First-principles data

Formula	Symmetry	System	experiment	Functional	Remark	Result
rhombohedral Hg₅SSe₄(112̄0) surface	R3m, No. 160	film 6.5 angstroms in thickness	-	WC	-	electron affinity 4.6 eV
trigonal Hf₂ZrC₃(101̄0) surface	P3̄m1, No. 164	film 5.7 angstroms in thickness	-	DFT (PBE)	-	vacuum work function 4.0 eV
tetragonal SiAl₂	I4/mmm, No. 139	Zn substitutional on Al (ZnAl), 1 in every 18 substituted	-	DFT (PBE)	doubtful: the k-mesh, or the interpolation on it, may be too coarse	energy of substitution 0.2 eV
trigonal PtSeTe(112̄0) surface	P3m1, No. 156	film 7.8 angstroms in thickness	-	DFT-LDA	-	vacuum work function 5.2 eV
monoclinic Sc₃B₅As₈	Pm, No. 6	Se substitutional on As (SeAs) (site 8 of 8), 1 in every 16 substituted	-	DFT (PBEsol)	-	lattice parameter a 5.645 Å; b-axis lattice constant 3.339 Å; cell parameter along the c axis 14.31 Å; mean distance between the dopant and its 2 nearest neighbours 2.335 Å; relative change in volume per atom 1.017 %
monoclinic GeSiO₄(001) surface	P2₁/c, No. 14	film 4.7 angstroms in thickness	-	HSE06@PBE	-	computed lowest direct bandgap 6.083 eV
rhombohedral Al₅P₄As	R3m, No. 160	-	-	DFT-LDA	-	computed E_g 1.3 eV
trigonal Zn₄SSe₂Te(112̄0) surface	P3m1, No. 156	film 6.1 angstroms in thickness	-	PET-MAD-S 1.6 (machine-learned potential)	-	E_surf 0.4 J/m^2
rock-salt sodium chloride(110) surface	-	film 15.8 angstroms in thickness	NaCl (rock salt, Fm-3m): electron affinity 0.5 eV (single crystal, from lowering of Na work function at Na colloids in NaCl, photoconductivity versus photoemission threshold)	DFT (PBE)	-	electron affinity 1.9 eV
PtNiGeSi	P21	(100) surface, 9.7 Å film	-	DFT (PBEsol)	-	density of states within about 0.2 eV of the Fermi energy 0.466 states/eV per atom
body-centered tetragonal zinc oxide	-	neutral missing Zn atom (VZn), 32-atom simulation cell	-	DFT (PBE)	-	average outward displacement of the defect's nearest neighbors 0.233 Å; maximum atomic displacement in the host lattice 0.302 Å
orthorhombic zirconia(001) surface	Pnma, No. 62	film 14.5 angstroms in thickness	ZrO2 (phase not stated): electron affinity 2.07 eV	r2SCAN meta-GGA	-	electron affinity 2.0 eV
orthorhombic arsenic	-	Ge on a lattice site (GeAs), 1 in every 24 substituted	-	PBE+D3	doubtful: it includes the strain energy of another functional's geometry	energy of substitution 0.4 eV
orthorhombic TaNb₃AsP₃	Pmm2, No. 25	S substitutional on P (SP) (next to 6 Nb), 16.7% S-doped	-	DFT (PBEsol)	doubtful: the average over energy may be far from the value at the Fermi level itself, and can even change the other way	density of states within about 0.4 eV of the Fermi energy 0.290 states/eV per atom
HfTiN	Cmmm	(010) surface, 11.2 Å film	-	DFT (PBE)	-	density of states within about 0.2 eV of the Fermi energy 0.845 states/eV per atom
ZrSiS	P4/nmm	(100) surface, 5.3 Å film	-	PET-OMAD-S (machine-learned potential)	-	E_surf 1.9 J/m^2
rhombohedral PbSnSSe(112̄0) surface	R3m, No. 160	film 10.5 angstroms in thickness	-	WC	-	ionization energy 4.3 eV
rhombohedral PbMgSe₂	R3̄m, No. 166	Ag substitutional on Mg (AgMg), 1 in every 7 substituted	-	r2SCAN meta-GGA	-	lattice parameter a 4.106 Å; cell parameter along the c axis 20.41 Å; mean distance between the dopant and its 6 nearest neighbours 2.866 Å; relative change in volume per atom -0.228 %
SrBiTe2F	-	neutral Te-on-Bi antisite in a sheet, 20-atom cell, from the pure elements	-	r2SCAN meta-GGA	doubtful: it includes the strain energy of another functional's geometry	formation enthalpy 1.3 eV
tetragonal BaIn₄(100) surface	I4/mmm, No. 139	film 7.4 angstroms in thickness	-	DFT (PBE)	-	density of states within about 0.2 eV of the Fermi energy 0.720 states/eV per atom
tetragonal VHfZrNbO₈	I4̄, No. 82	-	-	PBE0+D3(BJ)-ATM	-	magnetic moment per atom 0.2 μB per atom
cristobalite-type boron arsenate	-	neutral missing As atom (VAs), 30-atom simulation cell	-	revTPSS	-	net spin magnetization integrated over the cell 1 Bohr magnetons; largest atomic spin magnetic moment 0.190 Bohr magnetons
rhombohedral InAlO₃	R32, No. 155	-	-	DFT (PBEsol)	-	mean high-frequency relative permittivity 4.131; direction-averaged n(0) 2.033; double refraction (n_e − n_o) -0.077
tetragonal zinc manganite	I4₁/amd, No. 141	neutral Mn on the Zn site (MnZn), 28-atom simulation cell	ZnMn2O4 (spinel, I41/amd): band gap 1.7 eV (p-type)	PBE+U	not the ground state	computed largest gap near E_F 0.957 eV; computed E_gap (HOMO-LUMO) 0.957 eV
MgZnSSe	P3m1	(11-20) surface, 4.0 Å film	-	RPBE+D3	-	electron affinity 3.1 eV
trigonal GaAlP₂(112̄0) surface	P3m1, No. 156	film 3.8 angstroms in thickness	-	HSE06@PBE	-	electron affinity 3.5 eV
orthorhombic PbSiO₄	Pmn2₁, No. 31	-	-	MACE-MPA-0+D3(BJ) (machine-learned potential)	-	volume per atom 11 Å³ per atom
hexagonal Na₃Li₃Bi₂(112̄0) surface	P6̄m2, No. 187	film 13.0 angstroms in thickness	-	PET-OMAD-S+D3(BJ) (machine-learned potential)	-	E_surf 0.6 J/m^2
ruthenium	-	(101̄0)-oriented slab, approximately 9 Å thick	-	DFT (PBEsol)	-	density of states within about 0.2 eV of the Fermi energy 1.237 states/eV per atom
tetragonal Hg₂STe	P4̄m2, No. 115	Br substitutional on S (BrS), 25% Br doping, -0.5% biaxial strain in the (001) plane	-	PBE+D3(BJ)	-	computed E_gap (HOMO-LUMO) 0.000 eV
trigonal In₂GaSbAs₂(112̄0) surface	P3m1, No. 156	film 4.4 angstroms in thickness	-	PBE+D3(BJ)	doubtful: it includes the strain energy of another functional's geometry	E_surf 0.5 J/m^2
monoclinic GeSi₄(100) surface	C2/m, No. 12	slab thickness 11.3 Å, H-passivated	-	DFT (PBE)	-	electron affinity 3.6 eV